Calculated properties

r2SCAN predicts that ordered Ge<sub>0.25</sub>Sn<sub>0.625</sub>Si<sub>0.125</sub> (Cmm2) (-3% biaxial strain in the (001) plane) has a lattice constant a of 4.255 Å, a lattice constant b of 10.78 Å, a lattice constant c of 10.68 Å, a density of 5.199 g/cm³, a mean distance to the nearest neighbour of 2.590 Å and a shortest distance from Si to its first shell of neighbours of 2.589 Å.

PBEsol gives Ba2AlInO5 (Fmm2) a mean electron mass of 0.43 m_e.